Relaxed structures from a DFT study of these cases:
- (tert-butylimido)tris(dimethylamido)tantalum adsorbed on a full inhibitor layer of butanethiol (bound by BuSH → C4H9S* + ½ H2; 6.1 per nm²) on bare Cu(111)
- the reaction Ta(NtBu)(NMe2)3 → Ta(NtBu)(NMe2)2* + NMe2* (Ta(NtBu)(NMe2)3 = (tert-butylimido)tris(dimethylamido)tantalum) at a full inhibitor layer of butanethiol (bound by BuSH → C4H9S* + ½ H2; 6.1 per nm²) on bare Cu(111)
- the reaction [C4H9S]* + Ta(NtBu)(NMe2)3 → NMe2* + [C4H9S]Ta(NtBu)(NMe2)2 (Ta(NtBu)(NMe2)3 = (tert-butylimido)tris(dimethylamido)tantalum) at a full inhibitor layer of butanethiol (bound by BuSH → C4H9S* + ½ H2; 6.1 per nm²) on bare Cu(111)
- the reaction Ta(NtBu)(NMe2)3 → C10H26N4Ta* + H* (by C-H scission; Ta(NtBu)(NMe2)3 = (tert-butylimido)tris(dimethylamido)tantalum) at a full inhibitor layer of butanethiol (bound by BuSH → C4H9S* + ½ H2; 6.1 per nm²) on bare Cu(111)
- (tert-butylimido)tris(dimethylamido)tantalum adsorbed on a full inhibitor layer of butanethiol (bound by BuSH → C4H9S* + ½ H2; 6.1 per nm²), less one molecule per cell, on bare Cu(111)
- the reaction Ta(NtBu)(NMe2)3 → Ta(NtBu)(NMe2)2* + NMe2* (Ta(NtBu)(NMe2)3 = (tert-butylimido)tris(dimethylamido)tantalum) at a full inhibitor layer of butanethiol (bound by BuSH → C4H9S* + ½ H2; 6.1 per nm²), less one molecule per cell, on bare Cu(111)
- the reaction [C4H9S]* + Ta(NtBu)(NMe2)3 → NMe2* + [C4H9S]Ta(NtBu)(NMe2)2* (Ta(NtBu)(NMe2)3 = (tert-butylimido)tris(dimethylamido)tantalum) at a full inhibitor layer of butanethiol (bound by BuSH → C4H9S* + ½ H2; 6.1 per nm²), less one molecule per cell, on bare Cu(111)
- the reaction Ta(NtBu)(NMe2)3 → C10H26N4Ta* + H* (by C-H scission; Ta(NtBu)(NMe2)3 = (tert-butylimido)tris(dimethylamido)tantalum) at a full inhibitor layer of butanethiol (bound by BuSH → C4H9S* + ½ H2; 6.1 per nm²), less one molecule per cell, on bare Cu(111)

They can include metastable forms and reference structures, such as a clean host or a free molecule. Learned potentials proposed many of the starting structures, and made any amorphous part.

A slab (C46Cu108H108N4S9Ta), relaxed in r2SCAN+rVV10 with the first 54 atoms held:
276
Lattice="13.0813 0 0 -6.5407 11.3288 0 0 0 35" pbc="T T F"
Cu 2.907 0 6
Cu 7.267 0 6
Cu 11.628 0 6
Cu 0.727 1.259 6
Cu 5.087 1.259 6
Cu 9.448 1.259 6
Cu -1.454 2.518 6
Cu 2.907 2.518 6
Cu 7.267 2.518 6
Cu 0.727 3.776 6
Cu 5.087 3.776 6
Cu 9.448 3.776 6
Cu -1.454 5.035 6
Cu 2.907 5.035 6
Cu 7.267 5.035 6
Cu -3.634 6.294 6
Cu 0.727 6.294 6
Cu 5.087 6.294 6
Cu -1.454 7.553 6
Cu 2.907 7.553 6
Cu 7.267 7.553 6
Cu -3.634 8.811 6
Cu 0.727 8.811 6
Cu 5.087 8.811 6
Cu -5.814 10.07 6
Cu -1.453 10.07 6
Cu 2.907 10.07 6
Cu 1.454 0 8.055
Cu 5.814 0 8.055
Cu 10.174 0 8.055
Cu -0.727 1.259 8.055
Cu 3.634 1.259 8.055
Cu 7.994 1.259 8.055
Cu 1.454 2.518 8.055
Cu 5.814 2.518 8.055
Cu 10.174 2.518 8.055
Cu -0.727 3.776 8.055
Cu 3.634 3.776 8.055
Cu 7.994 3.776 8.055
Cu -2.907 5.035 8.055
Cu 1.454 5.035 8.055
Cu 5.814 5.035 8.055
Cu -0.727 6.294 8.055
Cu 3.634 6.294 8.055
Cu 7.994 6.294 8.055
Cu -2.907 7.553 8.055
Cu 1.454 7.553 8.055
Cu 5.814 7.553 8.055
Cu -5.087 8.811 8.055
Cu -0.727 8.811 8.055
Cu 3.634 8.811 8.055
Cu -2.907 10.07 8.055
Cu 1.454 10.07 8.055
Cu 5.814 10.07 8.055
Cu 6.512 1.247 10.134
Cu 10.895 1.24 10.108
Cu 2.154 1.276 10.123
Cu 0.002 2.512 10.103
Cu 4.325 2.511 10.088
Cu 8.711 2.52 10.107
Cu 2.173 3.744 10.088
Cu 6.539 3.733 10.103
Cu 10.896 3.748 10.097
Cu -0.016 5.021 10.135
Cu 4.332 5.01 10.089
Cu 8.726 5.026 10.109
Cu -2.186 6.294 10.1
Cu 2.174 6.281 10.097
Cu 6.553 6.3 10.091
Cu 0.003 7.531 10.097
Cu 4.354 7.536 10.075
Cu 8.727 7.538 10.115
Cu -2.189 8.81 10.13
Cu 2.172 8.787 10.139
Cu 6.531 8.798 10.136
Cu -4.354 10.083 10.096
Cu 0.004 10.077 10.102
Cu 4.366 10.061 10.101
Cu -6.532 11.32 10.106
Cu -2.186 11.325 10.099
Cu 2.172 11.299 10.102
Cu 2.879 0.024 12.123
Cu 5.047 1.317 12.139
Cu 9.458 1.255 12.093
Cu -1.44 2.552 12.146
Cu 0.749 3.717 12.121
Cu 5.092 3.77 12.092
Cu -1.478 5.022 12.141
Cu 2.941 4.969 12.107
Cu 7.257 5.003 12.091
Cu 5.103 6.222 12.078
Cu -1.448 7.486 12.135
Cu 2.933 7.454 12.147
Cu -3.625 8.826 12.148
Cu 0.735 8.817 12.137
Cu -5.808 10.102 12.125
Cu -1.456 10.149 12.133
Cu 0.72 1.252 12.182
Cu 7.274 2.55 12.211
Cu 9.455 3.719 12.172
Cu -3.631 6.318 12.171
Cu 0.733 6.315 12.161
Cu 7.242 7.451 12.195
Cu 5.09 8.748 12.15
Cu 2.911 10.114 12.155
Cu 5.096 11.25 12.152
Cu 0.755 11.325 12.179
S 3.383 1.586 13.658
S 12.159 1.25 13.939
S 1.506 4.991 13.88
S -0.818 8.786 13.872
S 3.551 8.785 13.902
S 7.963 8.778 13.902
S 9.921 5.01 13.992
S 7.216 1.244 14.055
H 6.236 5.506 14.695
H 4.772 0.111 14.972
H 9.314 0.475 15.023
H -1.127 4.145 14.992
H 3.452 4.234 15.074
H 7.366 4.227 15.123
H -1.206 5.912 15.093
H 3.347 6.012 15.063
H 0.953 0.445 15.219
C 3.83 0.628 15.167
H 0.856 2.218 15.243
H 9.117 2.23 15.177
C -1.778 4.99 15.227
C 2.786 5.087 15.223
H 0.929 7.789 15.191
H 5.362 9.648 15.236
C 0.278 1.295 15.346
C 8.604 1.268 15.276
H 5.279 7.881 15.319
C 0.326 8.692 15.324
H -3.125 8.939 15.254
H 0.987 9.559 15.252
H -3.491 11.203 15.303
H -3.89 7.349 15.367
C -4.078 8.427 15.391
C 4.686 8.798 15.365
C 6.495 4.785 15.478
H 5.664 4.081 15.563
H 4.737 2.251 16.233
C 3.939 1.516 16.392
H 3.009 2.083 16.525
H 1.51 4.124 16.64
C -2.365 4.876 16.623
C 2.093 5.05 16.569
H 1.361 5.865 16.616
H -1.154 7.825 16.619
C -0.468 8.68 16.616
C 3.868 8.895 16.638
H 3.268 9.812 16.611
H -4.976 9.942 16.625
H 7.505 0.108 16.709
H 12.033 0.291 16.7
C 8.003 1.084 16.661
C -0.477 1.226 16.661
H 11.863 2.033 16.698
H 10.136 3.949 16.686
H 7.601 6.192 16.665
H 3.151 8.067 16.672
H 7.309 8.386 16.712
C -4.789 8.861 16.657
H -1.097 9.576 16.656
H 7.211 1.829 16.804
C 6.784 5.475 16.799
H -3.079 5.692 16.787
H 5.911 6.052 17.122
H 5.204 0.216 17.54
H 8.058 3.935 17.57
H -0.616 4.059 17.577
H -0.71 5.803 17.648
H 9.782 0.427 17.692
C 4.231 0.707 17.652
H 9.54 2.154 17.725
H 3.774 4.332 17.716
C -1.312 4.891 17.727
H 3.615 6.076 17.705
H -3.051 11.232 17.74
H 1.209 0.532 17.809
C 9.011 1.197 17.8
H 0.994 2.266 17.837
C 3.04 5.145 17.76
H 1.05 7.73 17.811
H 1.125 9.474 17.827
C 0.446 1.317 17.872
C 7.172 4.493 17.894
H -3.77 7.441 17.904
H 5.329 7.959 17.913
C -3.982 8.517 17.904
C 0.426 8.63 17.851
C 4.731 8.876 17.896
H -3.007 9.008 17.853
H 5.45 9.702 17.858
H 6.375 3.753 18.032
C 4.226 1.549 18.917
H 4.976 2.343 18.87
H 3.257 2.031 19.073
C -1.927 4.802 19.116
C 2.282 5.085 19.08
H 8.19 5.973 19.105
C 8.347 1.085 19.167
C -0.302 1.207 19.194
H 10.515 3.917 19.204
H 1.717 4.152 19.165
C 7.501 5.135 19.227
H 1.568 5.91 19.167
H -1.05 7.805 19.213
C -0.363 8.654 19.154
C -4.688 8.902 19.196
C 3.913 8.956 19.177
H -0.959 9.567 19.236
H 3.308 9.866 19.21
H 7.822 0.131 19.275
H 12.263 0.246 19.275
H 7.606 1.877 19.31
H -1.057 1.993 19.283
H -2.55 5.676 19.331
H 3.236 8.101 19.263
H 7.412 8.426 19.272
H -4.839 9.985 19.255
H 4.445 0.958 19.81
H 7.938 4.426 19.927
H -1.162 4.739 19.894
H 2.965 5.138 19.934
H 9.076 1.159 19.978
H 0.377 1.296 20.045
S 5.994 5.84 20.042
H 0.3 8.609 20.021
H -4.107 8.6 20.07
H 4.566 8.955 20.052
Cu 5.03 4.286 21.111
H 2.268 3.3 21.421
H 9.485 3.798 21.389
H 2.676 1.586 21.626
H 6.554 10.046 21.636
C 2.85 2.605 22.029
N 4.244 2.953 22.037
H 8.195 2.825 22.119
H 3.972 7.27 22.168
H 5.254 9.008 22.232
H -4.207 9.48 22.18
C 9.127 3.358 22.321
H 4.943 0.99 22.426
Ta 6.525 6.371 22.401
C 6.272 9.349 22.438
N 7.203 8.238 22.518
H -2.599 5.725 22.607
H 9.874 2.639 22.669
C 5.001 2.02 22.828
H 3.068 5.903 22.806
H 6.056 2.301 22.861
N 7.852 5.328 22.925
H -3.843 7.883 22.865
C -4.553 8.706 22.878
H 2.414 2.605 23.047
C 3.779 6.694 23.086
C 8.902 4.453 23.371
H 6.243 9.913 23.381
C -2.888 5.259 23.552
N 4.999 6.113 23.62
H 3.299 7.373 23.803
H 4.64 1.963 23.872
H -2.073 4.608 23.879
H -4.556 9.153 23.882
H 4.125 4.358 24.34
H -3.028 6.042 24.299
H 7.589 3.222 24.578
C 8.494 3.818 24.704
C 4.737 5.195 24.704
H 9.289 3.17 25.081
H 5.673 4.797 25.091
H 8.298 4.594 25.446
H 4.201 5.694 25.521

A slab (C42Cu108H99N4S8Ta), relaxed in r2SCAN+rVV10 with the first 54 atoms held:
262
Lattice="13.0813 0 0 -6.5407 11.3288 0 0 0 32.5" pbc="T T F"
Cu 2.907 0 6
Cu 7.267 0 6
Cu 11.628 0 6
Cu 0.727 1.259 6
Cu 5.087 1.259 6
Cu 9.448 1.259 6
Cu -1.454 2.518 6
Cu 2.907 2.518 6
Cu 7.267 2.518 6
Cu 0.727 3.776 6
Cu 5.087 3.776 6
Cu 9.448 3.776 6
Cu -1.454 5.035 6
Cu 2.907 5.035 6
Cu 7.267 5.035 6
Cu -3.634 6.294 6
Cu 0.727 6.294 6
Cu 5.087 6.294 6
Cu -1.454 7.553 6
Cu 2.907 7.553 6
Cu 7.267 7.553 6
Cu -3.634 8.811 6
Cu 0.727 8.811 6
Cu 5.087 8.811 6
Cu -5.814 10.07 6
Cu -1.453 10.07 6
Cu 2.907 10.07 6
Cu 1.454 0 8.056
Cu 5.814 0 8.056
Cu 10.174 0 8.056
Cu -0.727 1.259 8.056
Cu 3.634 1.259 8.056
Cu 7.994 1.259 8.056
Cu 1.454 2.518 8.056
Cu 5.814 2.518 8.056
Cu 10.174 2.518 8.056
Cu -0.727 3.776 8.056
Cu 3.634 3.776 8.056
Cu 7.994 3.776 8.056
Cu -2.907 5.035 8.056
Cu 1.454 5.035 8.056
Cu 5.814 5.035 8.056
Cu -0.727 6.294 8.056
Cu 3.634 6.294 8.056
Cu 7.994 6.294 8.056
Cu -2.907 7.553 8.056
Cu 1.454 7.553 8.056
Cu 5.814 7.553 8.056
Cu -5.087 8.811 8.056
Cu -0.727 8.811 8.056
Cu 3.634 8.811 8.056
Cu -2.907 10.07 8.056
Cu 1.454 10.07 8.056
Cu 5.814 10.07 8.056
Cu 2.17 1.247 10.141
Cu 6.53 1.246 10.136
Cu 10.886 1.242 10.136
Cu -0.01 2.501 10.071
Cu 4.358 2.525 10.115
Cu 8.718 2.528 10.112
Cu 2.186 3.747 10.093
Cu 6.523 3.745 10.109
Cu 10.883 3.744 10.101
Cu -0.024 5.024 10.065
Cu 4.356 5.025 10.102
Cu 8.715 5.024 10.109
Cu -2.199 6.303 10.099
Cu 2.186 6.301 10.092
Cu 6.521 6.301 10.106
Cu -0.008 7.546 10.071
Cu 4.36 7.524 10.115
Cu 8.72 7.519 10.112
Cu -2.192 8.807 10.131
Cu 2.172 8.804 10.138
Cu 6.532 8.804 10.133
Cu -4.359 10.062 10.094
Cu 0.005 10.066 10.099
Cu 4.365 10.066 10.095
Cu -2.178 11.317 10.092
Cu 2.183 11.318 10.095
Cu 6.545 11.312 10.104
Cu 5.086 1.279 12.145
Cu -1.438 2.572 12.142
Cu 0.726 3.799 12.081
Cu -1.428 5.025 12.065
Cu 2.861 5.026 12.101
Cu 7.266 5.024 12.072
Cu 0.727 6.252 12.08
Cu -1.437 7.477 12.14
Cu -3.624 8.776 12.145
Cu 0.722 8.768 12.148
Cu 5.089 8.778 12.141
Cu -5.807 10.116 12.142
Cu -1.444 10.121 12.135
Cu 2.911 10.122 12.132
Cu -3.629 11.262 12.136
Cu 0.734 11.265 12.143
Cu 0.723 1.288 12.156
Cu 9.455 1.279 12.151
Cu 2.876 2.595 12.187
Cu 7.266 2.583 12.166
Cu 5.087 3.78 12.211
Cu 9.471 3.776 12.22
Cu -3.611 6.274 12.222
Cu 5.088 6.275 12.209
Cu 2.873 7.456 12.184
Cu 7.265 7.463 12.156
Cu 5.096 11.267 12.153
S 3.556 1.227 13.891
S 7.921 1.245 13.9
S 12.266 1.248 13.918
S -0.839 8.802 13.898
S 3.556 8.814 13.879
S 7.919 8.788 13.886
S 4.899 5.031 14.109
S 9.772 5.025 14.133
H -1.055 4.2 14.458
H -1.126 5.969 14.556
H 7.026 4.136 14.863
C -1.619 5.044 14.872
H 7.018 5.904 14.905
C 6.432 5.011 15.143
H 0.993 0.337 15.226
H 9.761 0.449 15.234
H 5.303 2.167 15.238
H 0.937 7.838 15.215
H 5.27 7.803 15.219
H 0.988 9.604 15.246
H 5.347 0.393 15.256
C 4.695 1.266 15.348
H 0.973 2.102 15.292
H 9.598 2.216 15.307
H -3.487 7.806 15.293
C 0.328 8.738 15.333
C 4.685 8.719 15.341
H -3.349 9.577 15.254
H 5.36 9.575 15.267
C 0.348 1.209 15.36
C 9.051 1.27 15.365
C -4.048 8.743 15.36
H 0.366 4.134 16.423
C -1.618 4.955 16.386
H 0.314 5.876 16.496
C 3.904 1.261 16.643
C 6.062 4.973 16.615
H 3.224 7.846 16.643
H -1.189 7.911 16.603
C -0.467 8.736 16.622
C 3.881 8.723 16.626
C -4.863 8.833 16.635
H 3.225 9.603 16.64
H -5.468 9.747 16.618
H 7.705 0.199 16.654
H 12.024 0.241 16.657
H 3.226 0.399 16.651
C 8.256 1.148 16.65
C -0.445 1.152 16.652
H 7.499 1.939 16.687
H 11.931 1.989 16.685
H 3.269 2.154 16.683
H -2.127 4.04 16.714
H 7.507 8 16.674
H -1.064 9.655 16.679
H 5.439 4.091 16.811
H -2.179 5.794 16.819
C -0.173 4.973 16.88
H 5.435 5.84 16.857
H 7.911 4.085 17.279
H 7.908 5.829 17.333
C 7.285 4.949 17.53
H 5.447 0.324 17.818
H 1.185 0.383 17.835
H 9.913 0.448 17.833
H 0.968 7.672 17.821
H 5.464 9.573 17.812
H -3.269 9.652 17.825
C 0.438 1.182 17.896
C 4.805 1.211 17.874
C 9.146 1.229 17.887
H 1.003 2.12 17.917
H 5.484 2.07 17.859
H 9.688 2.183 17.878
H 5.388 7.829 17.878
H -3.383 7.909 17.893
C 0.406 8.611 17.865
C 4.766 8.731 17.87
C -3.986 8.825 17.882
H 1.156 9.41 17.871
C -0.037 4.914 18.39
H 1.007 4.999 18.697
H -0.419 3.969 18.784
H -0.589 5.719 18.883
C 6.896 4.903 19.002
H -1.215 7.916 19.128
C -0.416 8.662 19.144
H 12.182 0.077 19.205
H 7.817 0.151 19.227
H 3.356 0.336 19.237
C -0.368 1.033 19.181
C 8.365 1.098 19.188
C 4.023 1.201 19.181
H 6.27 4.031 19.215
H 3.26 7.978 19.237
C 3.962 8.812 19.16
C -4.792 8.927 19.17
H 3.377 9.736 19.203
H -5.429 9.816 19.165
H 11.961 1.822 19.265
H 7.635 1.905 19.291
H 3.406 2.099 19.273
H 6.32 5.79 19.285
H 7.639 8.057 19.296
H -0.889 9.641 19.268
H 10.493 4.255 19.743
H 7.772 4.853 19.652
H -3.166 6.56 19.903
H 4.691 1.164 20.045
H 0.192 8.462 20.027
H 4.609 8.787 20.04
H -4.142 8.989 20.045
H 0.274 1.08 20.064
H 9.027 1.133 20.057
H 2.555 5.696 20.106
H 1.547 3.414 20.423
C 10.642 4.203 20.833
H -1.645 3.469 21.008
C -3.073 6.497 20.999
C 2.34 5.89 21.168
H 9.715 3.806 21.274
H 2.151 6.956 21.289
N -2.096 5.5 21.38
H 9.008 6.255 21.39
H -2.782 7.475 21.378
C 1.421 3.699 21.478
N 1.202 5.124 21.627
H -1.323 9.568 21.605
H 3.25 5.632 21.731
H 1.228 9.357 21.686
H 0.575 3.123 21.87
H 2.317 3.367 22.024
Ta -0.473 5.734 22.532
C -1.317 9.651 22.692
C 1.18 9.396 22.775
N -0.288 7.461 22.905
H -1.227 10.707 22.959
H -2.269 9.277 23.074
H 1.308 10.436 23.086
H -1.426 3.059 23.208
H 2.008 8.809 23.178
C -0.156 8.841 23.285
C -1.198 3.385 24.227
N -0.699 4.747 24.252
H -0.466 2.678 24.643
H 10.957 3.288 24.81
C -0.194 8.955 24.814
H -0.134 10.001 25.124
H -1.122 8.529 25.201
H 0.646 8.416 25.255
C -0.45 5.189 25.607
H -0.073 6.209 25.609
H 0.289 4.545 26.105
H -1.368 5.158 26.211

A slab (C42Cu108H99N4S8Ta), relaxed in r2SCAN+rVV10 with the first 54 atoms held:
262
Lattice="13.0813 0 0 -6.5407 11.3288 0 0 0 32.5" pbc="T T F"
Cu 2.907 0 6
Cu 7.267 0 6
Cu 11.628 0 6
Cu 0.727 1.259 6
Cu 5.087 1.259 6
Cu 9.448 1.259 6
Cu -1.454 2.518 6
Cu 2.907 2.518 6
Cu 7.267 2.518 6
Cu 0.727 3.776 6
Cu 5.087 3.776 6
Cu 9.448 3.776 6
Cu -1.454 5.035 6
Cu 2.907 5.035 6
Cu 7.267 5.035 6
Cu -3.634 6.294 6
Cu 0.727 6.294 6
Cu 5.087 6.294 6
Cu -1.454 7.553 6
Cu 2.907 7.553 6
Cu 7.267 7.553 6
Cu -3.634 8.811 6
Cu 0.727 8.811 6
Cu 5.087 8.811 6
Cu -5.814 10.07 6
Cu -1.453 10.07 6
Cu 2.907 10.07 6
Cu 1.454 0 8.056
Cu 5.814 0 8.056
Cu 10.174 0 8.056
Cu -0.727 1.259 8.056
Cu 3.634 1.259 8.056
Cu 7.994 1.259 8.056
Cu 1.454 2.518 8.056
Cu 5.814 2.518 8.056
Cu 10.174 2.518 8.056
Cu -0.727 3.776 8.056
Cu 3.634 3.776 8.056
Cu 7.994 3.776 8.056
Cu -2.907 5.035 8.056
Cu 1.454 5.035 8.056
Cu 5.814 5.035 8.056
Cu -0.727 6.294 8.056
Cu 3.634 6.294 8.056
Cu 7.994 6.294 8.056
Cu -2.907 7.553 8.056
Cu 1.454 7.553 8.056
Cu 5.814 7.553 8.056
Cu -5.087 8.811 8.056
Cu -0.727 8.811 8.056
Cu 3.634 8.811 8.056
Cu -2.907 10.07 8.056
Cu 1.454 10.07 8.056
Cu 5.814 10.07 8.056
Cu 2.171 1.247 10.139
Cu 6.529 1.246 10.135
Cu 10.886 1.243 10.138
Cu -0.01 2.501 10.073
Cu 4.359 2.524 10.114
Cu 8.718 2.528 10.112
Cu 2.186 3.747 10.093
Cu 6.524 3.745 10.108
Cu 10.885 3.744 10.103
Cu -0.024 5.024 10.066
Cu 4.356 5.025 10.102
Cu 8.716 5.024 10.109
Cu -2.198 6.303 10.101
Cu 2.185 6.301 10.092
Cu 6.522 6.301 10.106
Cu -0.008 7.545 10.072
Cu 4.36 7.523 10.116
Cu 8.72 7.519 10.112
Cu -2.193 8.806 10.133
Cu 2.174 8.804 10.135
Cu 6.531 8.804 10.134
Cu -4.359 10.062 10.094
Cu 0.005 10.065 10.098
Cu 4.365 10.066 10.095
Cu -2.177 11.315 10.092
Cu 2.183 11.318 10.095
Cu 6.545 11.312 10.102
Cu 5.084 1.277 12.145
Cu -1.438 2.57 12.149
Cu 0.726 3.799 12.083
Cu -1.428 5.025 12.07
Cu 2.86 5.026 12.1
Cu 7.266 5.024 12.073
Cu 0.727 6.251 12.082
Cu -1.437 7.479 12.145
Cu -3.627 8.776 12.147
Cu 0.728 8.767 12.143
Cu 5.084 8.778 12.145
Cu -5.809 10.118 12.14
Cu -1.445 10.118 12.137
Cu 2.911 10.124 12.132
Cu -3.629 11.261 12.134
Cu 0.733 11.263 12.139
Cu 5.095 11.267 12.15
Cu 0.726 1.288 12.154
Cu 9.452 1.279 12.152
Cu 2.877 2.596 12.186
Cu 7.266 2.582 12.165
Cu 5.088 3.777 12.208
Cu 9.471 3.775 12.218
Cu -3.609 6.276 12.221
Cu 5.088 6.274 12.209
Cu 2.875 7.454 12.181
Cu 7.264 7.464 12.157
S 3.546 1.228 13.89
S 7.907 1.242 13.9
S 12.283 1.243 13.917
S -0.809 8.81 13.895
S 3.54 8.814 13.88
S 7.905 8.793 13.886
S 4.899 5.025 14.109
S 9.769 5.023 14.129
H -1.079 4.165 14.512
H -1.114 5.938 14.557
H 7.023 4.135 14.876
C -1.631 5.032 14.891
H 7.019 5.903 14.898
C 6.431 5.015 15.145
H 5.352 0.412 15.246
H 9.75 0.452 15.234
H 5.29 2.184 15.23
H 5.246 7.806 15.229
H -3.353 9.571 15.25
H 1.003 0.365 15.253
C 4.691 1.277 15.341
H 0.961 2.131 15.306
H 9.601 2.221 15.284
H -3.497 7.8 15.279
H 0.942 7.866 15.253
C 4.67 8.728 15.341
C 0.335 8.77 15.348
H 1 9.633 15.253
H 5.353 9.578 15.258
C 0.347 1.23 15.374
C 9.047 1.28 15.357
C -4.054 8.739 15.354
C -1.668 4.992 16.407
H 0.313 4.168 16.539
C 8.255 1.181 16.646
C 3.908 1.264 16.64
C 6.057 4.994 16.616
H 0.262 5.913 16.561
H 3.191 7.888 16.643
H -1.195 7.972 16.62
C -4.865 8.823 16.633
C -0.473 8.797 16.628
C 3.866 8.752 16.626
H 3.228 9.644 16.638
H -5.451 9.75 16.634
H 7.69 0.242 16.659
H 12.01 0.261 16.655
H 3.24 0.394 16.653
C -0.457 1.17 16.659
H -1.16 2.01 16.692
H 7.51 1.984 16.677
H 3.265 2.151 16.683
H 7.488 8.005 16.658
H -1.07 9.717 16.659
H -2.193 4.092 16.75
H 5.437 4.113 16.822
H -2.237 5.848 16.794
H 5.425 5.862 16.843
C -0.242 5.02 16.949
H 7.907 4.127 17.304
H 7.894 5.872 17.329
C 7.275 4.991 17.537
H 5.475 0.349 17.8
H 1.167 0.389 17.841
H 9.901 0.463 17.832
H 5.482 2.095 17.85
H -3.252 9.586 17.837
H 5.46 9.574 17.816
C 0.42 1.187 17.909
C 4.818 1.224 17.864
C 9.148 1.258 17.881
H 0.986 2.126 17.942
H 9.706 2.202 17.865
H -3.4 7.845 17.868
H 0.942 7.752 17.865
H 5.36 7.832 17.875
C 0.388 8.697 17.882
C 4.75 8.742 17.87
C -3.985 8.772 17.878
H 1.145 9.489 17.876
C -0.172 5.005 18.466
H 0.855 5.107 18.823
H -0.57 4.071 18.87
H -0.75 5.824 18.901
C 6.877 4.968 19.008
H -1.268 8.063 19.124
H 12.129 0.086 19.183
H 7.804 0.21 19.231
H 3.389 0.319 19.229
C -0.389 1.023 19.19
C 8.367 1.148 19.185
C 4.046 1.193 19.176
H 6.274 4.084 19.237
H 3.235 8.003 19.235
C -0.446 8.782 19.152
C 3.947 8.829 19.161
C -4.786 8.86 19.17
H -5.395 9.768 19.195
H 3.373 9.759 19.209
H 11.969 1.835 19.306
H 7.649 1.967 19.281
H 3.419 2.082 19.28
H 6.274 5.845 19.265
H 7.618 8.007 19.27
H -0.89 9.776 19.268
H 7.749 4.958 19.665
H 2.782 5.365 19.941
H 4.719 1.155 20.035
H -2.972 6.426 19.959
H 0.142 8.561 20.044
H 4.595 8.793 20.041
H -4.133 8.874 20.045
H 0.256 1.017 20.071
H 9.031 1.18 20.052
H 10.546 4.026 20.112
H 1.506 3.233 20.237
C 2.655 5.559 21.018
C -2.823 6.497 21.048
C -2.381 4.149 21.195
H 2.588 6.635 21.171
C 1.507 3.475 21.31
H -2.438 7.488 21.283
H -1.671 3.382 21.52
N 1.472 4.908 21.539
H 3.563 5.188 21.515
N -1.904 5.482 21.518
H 9.268 6.382 21.514
H 1.63 9.409 21.472
H 9.741 3.942 21.69
H 0.641 2.983 21.764
H 2.407 3.024 21.753
H -0.874 9.779 21.83
Ta -0.14 5.683 22.419
N 0.184 7.433 22.584
C 1.741 9.296 22.553
H 2.587 8.632 22.742
C -0.717 9.661 22.903
H 1.968 10.276 22.981
C 0.461 8.715 23.171
H -1.631 9.255 23.343
H -0.531 10.647 23.338
H -2.393 4.623 24.224
N -0.297 4.733 24.174
H 1.782 4.735 24.48
C 0.655 8.555 24.685
C -1.535 4.474 24.882
H 1.492 7.883 24.885
C 0.859 4.545 25.031
H -0.243 8.124 25.132
H 0.859 9.517 25.162
H -1.564 3.44 25.254
H 0.899 3.515 25.412
H -1.655 5.137 25.751
H 0.837 5.219 25.9
